crystal & symmetry & case & theory & remark & result \\
\hline
BaPtSi$_3$ & I4mm, no. 107 & (001) in-plane biaxial strain of -1.5% & PBEsol & - & near-Fermi-level density of states (DOS, window half-width ≈ 0.2 eV) 0.312 states/eV per atom; total energy per atom referenced to zero strain 5.168 meV atom⁻¹; average in-plane normal stress (+ tensile, − compressive) -3.055 GPa \\
SrHg$_2$Ga$_2$ & P4/nmm, no. 129 & - & PBEsol & doubtful & near-Fermi-level density of states (DOS, window half-width ≈ 0.2 eV) 0.342 states/eV per atom \\
Ni3Pd2CuSn2 & Pm & - & vdW-DF-cx & - & near-Fermi-level density of states (DOS, window half-width ≈ 0.2 eV) 0.528 states/eV per atom \\
AgPtAu6 & I4/mmm & - & HSE06 & - & near-Fermi-level density of states (DOS, window half-width ≈ 0.2 eV) 0.234 states/eV per atom \\